Calculated properties

C13H15N5O2S (P-1) by r²SCAN+rVV10 => electron m* at 5° relative to the a axis 8.1 mₑ, effective mass of electrons (7° from the normal to the a–c plane) 12 mₑ